RPBE ΔSCF on r2SCAN+rVV10 geometries predicts that a surface Co atom (bonded to 9 Co, and to In of the adsorbate; level with the adsorbate-free surface's top heavy atom; one of 2 alike) beside the adsorbed product of the step InMe3 → InMe2* + Me* on clean Co(0001) surface (θ = 1.19 nm⁻²) (remark: its lab check passed, but had no case like this; the product may have lower forms; about the mean of a spin-split line) has a Co 2p3/2 CLS relative to the substrate component of -0.11 eV.